Within r2SCAN, a neutral Si-site vacancy in β-Lu2Si2O7 (in the silicon-rich limit) is found to have a formation energy before relaxation of 16.95 eV.

A neutral vanadium-site vacancy in V3Fe (space group Pm-3n, cubic) (in the vanadium-rich limit) was studied in r2SCAN, where its formation energy before relaxation equals 3.64 eV and its variation of the total magnetic moment equals 0.0 μB.

Within r2SCAN, a neutral Ca vacancy in CaTiN2 (space group Pmmn) (Ca-rich) is found to have a formation energy before relaxation of 7.09 eV and a variation of the total magnetic moment of 0.0 μB.

Within r2SCAN, a neutral P-site vacancy in gamma-Zn3(PO4)2 (space group P21/c, monoclinic) (in the phosphorus-rich limit) is found to have a formation energy before relaxation of 16.39 eV and a variation of the total magnetic moment of 1 μB.

A neutral Si-site vacancy in SrPd2Si2 (space group I4/mmm, tetragonal) (in the silicon-rich limit) was studied in r2SCAN, where its formation energy before relaxation equals 1.92 eV and its variation of the total magnetic moment equals 0.0 μB.

A neutral Ni-site vacancy in YNi3Al9 (space group R32, rhombohedral) (in the nickel-rich limit) was studied in r2SCAN, where its formation energy before relaxation equals 3.09 eV and its variation of the total magnetic moment equals 0.0 μB.

A neutral Sc vacancy in ScFe4P2 (space group P42/mnm) (Sc-rich) was studied in r2SCAN, where its formation energy before relaxation equals 4.22 eV and its variation of the total magnetic moment equals 0.6 μB.

Within r2SCAN, a neutral Ni-site vacancy in ε-NiIn (space group P6/mmm, hexagonal) (in the nickel-rich limit) is found to have a formation energy before relaxation of 1.25 eV and a variation of the total magnetic moment of 0.0 μB.

A neutral Br-site vacancy in Cs2AuBr (space group P4/mmm, tetragonal) (in the bromine-rich limit) was studied in r2SCAN+rVV10, where its formation energy before relaxation equals 4.26 eV.

A neutral Cl-site vacancy in Sm2SCl4 (space group C2/c, monoclinic) (8f site at (0.09, 0.4, 0.42), Cl-rich conditions) was studied in r2SCAN, where its formation energy before relaxation equals 4.43 eV and its net magnetic moment change without the 4f contribution equals 1 μB.

A neutral Co-site vacancy in LuCo2Ge2 (space group I4/mmm, tetragonal) (in the cobalt-rich limit) was studied in r2SCAN, where its formation energy before relaxation equals 1.05 eV and its variation of the total magnetic moment equals 0.8 μB.

Within r2SCAN, a neutral V vacancy in SnV4O12 (space group C2) (site 4c at 0.21 0.51 0.5, V-rich) is found to have a formation energy before relaxation of 16.27 eV and a variation of the total magnetic moment of 1 μB.

A neutral La-site vacancy in La2Rh3Si5 (space group Ibam, orthorhombic) (in the lanthanum-rich limit) was studied in r2SCAN, where its formation energy before relaxation equals 5.08 eV and its variation of the total magnetic moment equals 0.0 μB.

A neutral F vacancy in AgRhF6 (space group P-1) (site 2i at 0.12 0.57 0.28, F-rich) was studied in r2SCAN, where its formation energy before relaxation equals 2.80 eV and its variation of the total magnetic moment equals -1 μB.

Within r2SCAN, a neutral Ag vacancy in Ag2TeS3 (space group Cc) (site 4a at 0.0 0.28 0.46, Ag-rich) is found to have a formation energy before relaxation of 1.18 eV.

A neutral vanadium-site vacancy in 1T-VS2 (in the vanadium-rich limit) was studied in r2SCAN+rVV10, where its formation energy before relaxation equals 5.64 eV and its variation of the total magnetic moment equals -2.8 μB.

A neutral P-site vacancy in allabogdanite (Fe2P) (space group Pnma, orthorhombic) (in the phosphorus-rich limit) was studied in r2SCAN, where its formation energy before relaxation equals 3.41 eV and its variation of the total magnetic moment equals 5.6 μB.

Within r2SCAN, a neutral La-site vacancy in BaLa2ZnS5 (space group I4/mcm, tetragonal) (in the lanthanum-rich limit) is found to have a formation energy before relaxation of 10.03 eV and a variation of the total magnetic moment of 1 μB.

Within r2SCAN, a neutral Ta-site vacancy in TaFeGe (space group Pnma, orthorhombic) (in the tantalum-rich limit) is found to have a formation energy before relaxation of 2.19 eV and a variation of the total magnetic moment of 0.1 μB.

A neutral Au vacancy in A15 Zr3Au (space group Pm-3n) (Au-rich) was studied in r2SCAN, where its formation energy before relaxation equals 4.49 eV.

A neutral Mo vacancy in MoN (space group P63/mmc) (site 2a at 0 0 0, Mo-rich) was studied in r2SCAN, where its formation energy before relaxation equals -0.24 eV and its variation of the total magnetic moment equals 0.0 μB.

Within r2SCAN, a neutral Cu-site vacancy in SrCu2Sb2 (space group P4/nmm, tetragonal) (2a position, fractional coordinates 0.75, 0.25, 0, copper-rich environment) is found to have a formation energy before relaxation of 0.24 eV and a variation of the total magnetic moment of 0.0 μB.

A neutral Yb vacancy in YbHgSn (space group P63mc) (Yb-rich) was studied in r2SCAN, where its formation energy before relaxation equals 1.83 eV and its variation of the total magnetic moment equals 0.0 μB.

A neutral Li-site vacancy in LiTa3O8 (space group C2/c, monoclinic) (in the lithium-rich limit) was studied in r2SCAN, where its formation energy before relaxation equals 6.33 eV and its variation of the total magnetic moment equals 1 μB.